Relaxed structures from a DFT study of Ge on Si's site near the interface of SiO2 on Si0.75Ge0.25(001) strained to Si

They can include metastable forms and reference structures, such as a clean host or a free molecule. Learned potentials proposed many of the starting structures, and made any amorphous part.

A periodic cell (Ge41H12O138Si225), relaxed in HSE06:
416
Lattice="10.8886 10.8886 0 -10.8886 10.8886 0 0.5327 0.1803 30.2467" pbc="T T T"
O -8.062 8.194 0.177
O 2.827 8.194 0.175
O -2.553 2.709 0.278
O -2.554 13.598 0.275
Si 1.671 7.099 0.612
Si -6.942 9.316 0.647
Si 3.948 9.315 0.646
Si -6.472 15.014 0.641
Si 4.419 15.013 0.641
Si 1.669 17.987 0.611
Si -9.601 12.163 0.726
Si 1.292 12.158 0.716
Si -3.422 7.375 0.786
Si -1.731 9.108 0.76
Si -3.63 12.452 0.776
Si 7.258 12.451 0.775
Si -3.423 18.261 0.784
Si -1.732 19.994 0.759
Si -1.439 3.78 0.857
Si -1.438 14.667 0.855
Si 2.833 5.423 1.862
Si 2.833 16.31 1.86
Si -2.562 5.52 1.992
Si -5.296 8.202 1.958
Si 0.103 8.202 1.978
Si 5.593 8.201 1.956
Si -8.061 10.918 1.985
Si 2.829 10.918 1.983
Si -2.561 16.407 1.99
Si 0.102 19.089 1.978
Si -2.585 10.85 2.106
Si 8.304 10.848 2.105
Si -5.205 13.653 2.056
Si 5.685 13.652 2.057
Si 0.068 2.615 2.188
Si 0.067 13.496 2.182
Si 1.521 4.074 3.324
Si -6.676 6.78 3.269
Si 4.214 6.781 3.269
Si -6.673 12.292 3.326
Si 4.216 12.292 3.325
Si 1.519 14.957 3.318
Si -3.889 4.144 3.403
Si -1.181 6.807 3.384
Si -9.411 9.546 3.352
Si 1.479 9.547 3.352
Si 6.866 9.55 3.412
Si -4.024 9.55 3.413
Si -3.889 15.032 3.402
Si -1.181 17.694 3.383
Si -1.264 12.172 3.52
Si 9.626 12.172 3.52
Si -8.012 8.17 4.665
Si -2.583 8.186 4.718
Si 2.878 8.17 4.664
Si -8.005 13.646 4.719
Si 2.883 13.645 4.718
Ge -5.346 16.338 4.746
Ge 5.541 16.337 4.747
Si -2.583 19.074 4.716
Si -2.572 2.753 4.782
Ge 0.154 5.412 4.76
Ge 0.133 10.822 4.84
Ge -5.373 10.915 4.785
Ge 5.517 10.913 4.785
Si -2.572 13.643 4.782
Ge 0.154 16.297 4.757
Ge 0.132 21.71 4.84
Ge -3.939 6.837 6.149
Ge 1.544 6.83 6.135
Si -6.725 9.504 6.135
Si 4.165 9.504 6.136
Ge -3.938 17.726 6.149
Ge 1.542 17.716 6.134
Si -1.216 4.059 6.172
Si -1.269 9.48 6.189
Ge -9.364 12.281 6.154
Ge -3.953 12.297 6.177
Ge 1.524 12.281 6.155
Ge 6.935 12.295 6.177
Si -1.216 14.948 6.172
Si -6.687 14.969 6.154
Si 4.199 14.968 6.154
Si -1.27 20.367 6.188
Si -2.574 5.424 7.518
Si 2.881 5.442 7.543
Si -5.342 8.198 7.526
Si 0.122 8.155 7.529
Si 5.547 8.197 7.527
Si -8.034 10.869 7.531
Si -2.588 10.884 7.544
Si 2.855 10.869 7.531
Si 8.3 10.881 7.545
Si -5.334 13.649 7.548
Si 5.552 13.647 7.547
Si -2.573 16.314 7.519
Si 2.878 16.33 7.543
Si 0.119 19.041 7.529
Si 0.129 2.727 7.557
Si 0.128 13.616 7.557
Si 1.523 4.066 8.887
Si -1.231 6.792 8.871
Si 4.209 6.833 8.905
Si -3.965 9.534 8.888
Si 1.487 9.511 8.882
Si 6.924 9.531 8.89
Si -6.699 12.272 8.863
Si -1.25 12.262 8.911
Si 4.189 12.27 8.864
Si 9.639 12.26 8.909
Si -3.929 14.969 8.894
Si 1.52 14.955 8.889
Si 6.958 14.967 8.891
Si -1.234 17.681 8.876
Si 4.207 17.722 8.904
Si 1.485 20.397 8.879
Si -2.587 8.16 10.209
Si -2.591 19.046 10.218
Ge 0.126 5.408 10.261
Si 2.852 8.196 10.275
Ge -5.356 10.915 10.261
Ge 0.113 10.862 10.282
Ge 5.533 10.913 10.263
Si -8.002 13.624 10.265
Si -2.587 13.633 10.294
Si 2.884 13.622 10.265
Si 8.3 13.63 10.29
Ge -5.305 16.33 10.281
Ge 0.123 16.296 10.266
Ge 5.581 16.328 10.277
Si 2.85 19.085 10.274
Ge 0.112 21.747 10.282
Si -1.285 9.473 11.629
Si 9.602 9.472 11.633
Si -1.228 4.065 11.683
Ge -3.905 6.83 11.68
Ge 1.517 6.79 11.677
Si -6.722 9.571 11.665
Si 4.169 9.568 11.67
Ge -9.353 12.255 11.667
Ge -3.996 12.304 11.706
Ge 1.533 12.258 11.672
Ge 6.894 12.302 11.706
Si -6.663 14.956 11.678
Si -1.23 14.956 11.694
Si 4.223 14.955 11.675
Ge -3.909 17.718 11.696
Ge 1.515 17.68 11.679
Si 0.147 2.717 13.027
Si 0.048 8.11 13.003
Si -5.33 8.237 12.973
Si 5.553 8.237 12.992
Si -2.654 10.816 12.976
Si 8.233 10.814 12.983
Si 0.15 13.611 13.038
Si 0.046 19 13.008
Si -2.547 5.43 13.074
Si 2.92 5.422 13.062
Si -8.028 10.901 13.121
Si 2.858 10.898 13.119
Si -2.55 16.316 13.093
Si 2.919 16.31 13.061
Si -5.358 13.675 13.159
Si 5.53 13.675 13.154
Si -1.275 12.176 14.235
Si 9.615 12.177 14.235
Si 1.424 9.435 14.308
Si 4.279 17.771 14.343
Si 1.425 20.327 14.308
Si 1.552 4.045 14.387
Si 4.265 6.884 14.362
Si -4.009 9.521 14.405
Si 6.882 9.522 14.422
Si 1.555 14.943 14.402
Si -1.247 6.8 14.48
Si -6.715 12.306 14.548
Si 4.17 12.305 14.539
Si -3.912 15.02 14.493
Si 6.983 15.027 14.474
Si -1.246 17.692 14.493
Si 0.011 10.757 15.578
Si 10.898 10.758 15.582
Si 2.808 8.157 15.692
Si -2.515 13.529 15.68
Si 8.375 13.544 15.668
Si 2.825 19.044 15.668
Ge 0.203 5.407 15.787
Ge -5.103 5.748 15.821
Ge 5.77 5.743 15.838
Si -2.63 8.213 15.79
Si 8.262 8.211 15.812
Ge 0.201 16.303 15.809
Si 3.005 2.966 15.931
Ge -5.312 10.907 15.88
Ge 5.569 10.919 15.882
Si 3.017 13.85 15.932
O 1.061 0.885 16.317
O 1.068 11.772 16.308
Si -0.818 3.62 16.954
Si -0.819 14.501 16.957
Si 4.224 15.479 17.047
Si 4.192 4.598 17.061
Si 1.807 6.572 17.099
Si -6.925 9.603 17.079
Si 3.96 9.613 17.084
Si -1.481 9.755 17.068
Si 9.396 9.779 17.08
Si -3.599 12.045 17.126
Si 7.277 12.077 17.113
Si 1.844 17.463 17.085
Si 0.801 2.015 17.448
O 2.306 2.633 17.434
Si 0.807 12.903 17.438
O 2.314 13.516 17.432
Ge -3.951 7.182 17.501
Ge 6.93 7.174 17.512
O 3.016 5.604 17.626
O -2.524 10.906 17.621
O 8.348 10.936 17.596
O 3.044 16.481 17.598
H -7.865 10.531 17.763
H 3.027 10.538 17.779
H -1.268 4.009 18.301
O -5.9 14.849 18.326
H -1.281 14.857 18.309
O 5.027 14.88 18.328
O 1.093 7.218 18.409
O -0.901 8.965 18.381
O -4.111 12.891 18.421
O 6.8 12.924 18.42
O 1.235 18.155 18.425
O -0.941 19.967 18.456
Si -5.552 8.571 18.613
Si 5.332 8.574 18.616
O 0.316 1.249 18.787
O 0.311 12.139 18.773
Si -0.258 7.687 19.147
Si -4.609 14.273 19.093
Si 6.319 14.31 19.096
O -3.34 4.485 19.15
O -1.297 6.433 19.193
O -3.385 15.34 19.151
O -1.304 17.177 19.184
Ge -0.243 18.562 19.208
Si -2.873 6.033 19.387
Si -2.903 16.878 19.385
O -4.97 9.87 19.451
O 5.915 9.87 19.455
O -6.119 7.544 19.768
O 4.748 7.551 19.766
Si 0.02 1.269 20.369
Si 0.037 12.166 20.359
O 0.163 8.178 20.627
O -5.091 13.98 20.588
O 5.837 14.014 20.592
O -1.549 12.114 20.734
O 9.32 12.087 20.726
O 0.216 19.034 20.807
O 0.635 2.644 20.917
O 0.678 13.533 20.896
O -3.127 6.325 20.977
Si -5.248 10.422 20.952
Si 5.629 10.428 20.953
O -10.189 10.822 21
O 0.702 10.814 20.969
O -6.267 11.668 21.031
O 4.646 11.703 21.018
O -3.154 17.207 20.968
O -7.665 13.85 21.261
O 3.259 13.892 21.252
Si -6.301 7.681 21.375
Si 4.56 7.692 21.372
O -3.848 10.934 21.543
Si -6.206 13.225 21.469
Si 4.714 13.258 21.462
O 1.589 4.989 21.646
Si 0.042 9.47 21.589
O 7.036 10.892 21.565
O 1.594 15.895 21.641
O 3.041 7.282 21.727
O 3.063 18.183 21.73
Si 0.06 20.386 21.682
Si 1.757 3.37 21.811
O -5.918 9.203 21.789
O 4.917 9.223 21.777
O -1.54 9.739 21.825
Si -2.294 11.168 21.83
Si 8.583 11.166 21.848
Si 1.783 14.276 21.798
O 9.361 9.751 21.895
O -5.346 6.681 22.198
O 5.528 6.71 22.2
Si -3.852 6.119 22.415
Si -3.877 17.009 22.41
Si 2.328 6.098 22.561
Si 2.328 17.008 22.557
O -3.891 4.566 22.886
O -3.931 15.451 22.864
O 0.768 9.186 22.992
O -5.694 13.42 22.992
O 5.218 13.438 22.989
O 0.784 20.154 23.099
O 1.488 2.855 23.313
O -2.156 11.844 23.281
O 8.704 11.89 23.278
O 1.514 13.75 23.296
O 3.467 5.275 23.36
O 3.456 16.179 23.365
O -3.156 6.973 23.602
O 1.335 17.648 23.647
O -3.173 17.847 23.602
O 1.337 6.728 23.66
Si -4.703 14.391 23.825
Si 6.199 14.406 23.839
H 1.955 14.16 24.044
H 1.937 3.264 24.057
Si 0.665 8.099 24.176
Si 0.658 18.995 24.214
O -0.861 7.781 24.508
O -0.878 18.664 24.486
Si -2.802 12.107 24.727
Si 8.077 12.117 24.738
O -3.69 13.455 24.66
O 7.185 13.465 24.701
Si 3.913 5.128 24.893
Si -2.294 7.24 24.945
O -5.569 15.238 24.898
O 5.322 15.264 24.893
Si 3.909 16.03 24.895
Si -2.305 18.123 24.938
O -3.703 10.819 25.164
O 7.186 10.817 25.162
O 1.378 8.671 25.487
O 2.731 4.228 25.552
O 4.059 6.576 25.573
O 2.735 15.119 25.552
O 4.045 17.475 25.584
O 1.338 19.49 25.573
O 9.316 12.349 25.747
O -1.572 12.354 25.744
O -2.144 5.841 25.76
O -2.145 16.727 25.758
O -2.935 8.385 25.903
O 7.945 8.38 25.897
O -5.447 8.838 25.966
O 5.435 8.84 25.967
H -8.075 10.598 26.078
H 2.845 10.63 26.119
Si -4.007 9.572 26.162
Si 6.878 9.571 26.159
O 0.761 2.695 26.403
O 0.76 13.588 26.401
Si -6.342 7.674 26.671
Si 4.54 7.67 26.663
Si -8.746 9.446 26.688
Si 2.148 9.461 26.665
Si -0.734 2.247 26.873
Si 2.033 3.579 26.855
Si -0.735 13.138 26.872
Si 2.032 14.471 26.853
O -1.523 3.627 27.217
Si -1.906 5.206 27.229
O -1.526 14.516 27.219
Si -1.911 16.095 27.229
O -7.63 8.421 27.306
O 3.238 8.408 27.282
O -7.761 13.528 27.573
O 3.127 13.533 27.574
O -3.971 10.201 27.661
O 6.917 10.2 27.658
O -5.582 15.052 27.665
O 5.311 15.051 27.664
O 1.624 4.783 27.836
O -5.485 6.843 27.776
O 5.393 6.844 27.776
O 1.083 9.966 27.776
O 1.621 15.677 27.832
O 1.11 20.873 27.812
O -0.696 6.04 27.938
O -0.702 16.93 27.94
O -5.522 12.352 28.003
O 5.365 12.351 28.001
O -3.275 5.382 28.06
O -0.548 12.08 28.092
O 10.34 12.08 28.096
O -3.282 16.275 28.056
Si -6.318 13.731 28.262
Si 4.572 13.731 28.261
Si -4.861 16.35 28.338
Si 6.034 16.347 28.339
Si -4.733 11.137 28.738
Si 6.156 11.137 28.736
Si 0.584 5.542 28.804
Si 0.13 10.779 28.798
Si 11.016 10.785 28.813
Si 0.581 16.432 28.803
O -0.966 9.758 29.428
O 9.92 9.753 29.426
O 1.396 6.735 29.528
O 1.394 17.625 29.527
H -3.168 7.314 29.6
O -5.774 10.21 29.562
O 5.116 10.209 29.561
H -3.169 18.201 29.598
O -3.662 11.838 29.714
O 7.227 11.839 29.712
O -6.487 14.045 29.842
O 4.406 14.044 29.841
O 0.021 4.48 29.871
O 0.022 15.369 29.87
O -5.109 16.263 29.943
O 5.783 16.262 29.944
H 2.377 2.381 29.987
H 2.382 13.28 29.993
O -9.959 11.262 30.127
O 0.961 11.252 30.095
